We ran PBEsol on Ta₆SeS in Pm3̄ (remark: doubtful: the cell and its end members may not have kept one structure) and found that its ΔE_mix vs. Pm3̄n Ta₃Se and Pm3̄n Ta₃S is 6.523 meV/atom.